Simulation summary

We ran ωB97M-V//r²SCAN+rVV10 on W(NtBu)2(NMe2)2 adsorbed on α-quartz SiO2(0001) with 9.7 geminal silanols per nm² (coverage 0.70 per nm², intact) (remark: the same calculation in r2SCAN+rVV10 missed its lab check; at best metastable, as a reacted form is lower in r2SCAN+rVV10) and found that its adsorption energy, defined as E(adsorbate/surface) − E(surface) − E(free adsorbate) is -0.87 eV.
We ran HSE06 on a native N interstitial in GaN (charge 0, spin 1/2, about Cs symmetry, nucleus: Ga with 4 N at 1.97 to 2.07 Å, 3.41 Å from the atom with the most spin) and found that its ⁶⁹Ga quadrupolar coupling constant C_Q is 17.2 MHz, its asymmetry of the EFG tensor is 0.18, its Voronoi atomic spin population ρ is -0.003 electrons, its integrated s spin density inside the atomic PAW sphere is -0.001 electrons and its N_p↑ − N_p↓ in the atom's PAW sphere is -0.001 electrons.
We ran transition-state theory on optB88-vdW//r²SCAN+rVV10 on the reaction [C8H20NSi]* + HfCp(NMe2)3 → NMe2* + [C8H20NSi]Hf(C5H5)(NMe2)2* (HfCp(NMe2)3 = (cyclopentadienyl)tris(dimethylamido)hafnium) at a full inhibitor layer of butyl(dimethylamino)dimethylsilane (bound by SiMe2(nBu)(NMe2) → SiC8H20N* + ½ H2; 2.0 per nm²) on bare tungsten(110) (1.48 nm² cell, gas at 10 Pa) (remark: not checked against measurements; a structure isn't fully relaxed; from a constrained structure, not a true saddle; with estimated vibrations) and found that its log k (base 10, k in s⁻¹) for the surface reaction from the adsorbed state at 250 °C is -37.8.
We ran ωB97M(2)//PBE0-D3(BJ) on the gas-phase reaction HfEt4 → HfHEt3 + C2H4 (remark: not checked against measurements) and found that its ΔrH(298 K) is 128.3 kJ mol⁻¹.
We ran r²SCAN+rVV10 on NF3 adsorbed on hydroxylated anatase TiO2(001) with 4.7 × 10¹⁴ terminal OH per cm² (coverage 0.78 per nm², intact) (remark: the real surface's reconstruction is left out; at best metastable, as a reacted form is lower in r2SCAN+rVV10) and found that its surface distortion energy is 0.01 eV, its deformation energy of the adsorbate is 0.01 eV, its interaction energy of the deformed adsorbate and surface is -0.30 eV, its ΔE_c,nl on adsorption (nonlocal dispersion term) is -0.16 eV, its change in zero-point vibrational energy on adsorption is 0.02 eV and its highest harmonic wavenumber of the adsorbate is 1039 1/cm.
We ran transition-state theory on optB88-vdW//r²SCAN+rVV10 on the reaction Ru(tmm)(CO)3 → Ru(tmm)(CO)2* + CO (Ru(tmm)(CO)3 = tricarbonyl(trimethylenemethane)ruthenium) at a full inhibitor layer of 3-hexyne (bound by hexyne + H* → C6H11*; 3.0 per nm²) on hydroxylated m-ZrO2(-111) slab carrying 4.5 bridging OH per nm² (1.33 nm² cell, gas at 10 Pa) (remark: not checked against measurements; from a constrained structure, not a true saddle; with estimated vibrations) and found that its Arrhenius activation energy for reaction from the adsorbed state (250 °C) is 4.27 eV, its log k (base 10, k in s⁻¹) for the surface reaction from the adsorbed state at 250 °C is -28.2 and its log10 of the reactive sticking coefficient at 250 °C is -40.9.
When one Ar atom on free-standing monolayer h-BN with a triangular nine-atom hole (six B and three N) whose 9 rim atoms each carry one H is calculated with RPBE-D3(0) on r²SCAN+rVV10 geometries (remark: r2SCAN+rVV10 missed its lab check on the few such cases measured), the physical adsorption energy (negative = energetically favorable) is -0.132 eV.
When an isolated pair of neutral N and In atoms (lowest electronic state found, the interaction energy over the bare nuclei's repulsion) is calculated with scalar-relativistic r²SCAN (remark: not checked against measurements), the V(r)/[Z₁Z₂e²/(4πε₀r)] at a separation of 1.6 Å is 0.000392, the V(r)/[Z₁Z₂e²/(4πε₀r)] at a separation of 1.8 Å is -0.000418 and the V(r)/[Z₁Z₂e²/(4πε₀r)] at a separation of 2 Å is -0.000710.
When the Al primary knock-on atom (PKA) in Al2O3 (corundum structure, bonded to 6 O, 190-atom cell at 0 K, kicked along [0.05 0.95 -1 -0.04], 38° from pointing at a bonded neighbour, on a line that passes 0.8 Å from the O atom 4.3 Å ahead, one trajectory after a recoil of 17.2 eV) is calculated with RPBE on r²SCAN geometries (remark: not checked against measurements), the stored energy E_stored of the displacement damage after structural relaxation is 6.06 eV.
We ran ωB97M-V/SMD//B3LYP-D4 on the first intermediate in the aqueous cleavage of the Si-N bond of Si(NH2)3-N(SiH3)2 (a cluster model of silicon nitride) by HF with H3PO4 (3 further explicit waters, etchant at 1 mol/L, its parts already together, associative path; at this point: adduct) and found that its Wiberg bond index (WBI) for the Si-N bond to the departing group is 0.73, its IAO charge on the central Si atom is 1.76 e, its leaving N atom charge (IAO) is -1.32 e and its Si-F Wiberg bond order (new bond) is 0.46.
When the gas-phase dissociation SeMe(NHMe)⁺ → Se(NHMe)⁺ + CH3 is calculated with ωB97M-V//ωB97X-D3(BJ) (remark: not checked against measurements), the ΔE of dissociation at 0 K is 2.84 eV.
When In on As's site in monoclinic As2Se3 in P21/c (on the 4e site with 3 Se neighbours at a mean 2.42 Å) is calculated with r²SCAN+rVV10 with HSE06 band edges (remark: a lower state may be missing; a charge may not be stable; such peaks were too low in GaN), the photoluminescence peak energy for radiative recombination of a valence-band hole with the defect in charge state -1 is 1.27 eV.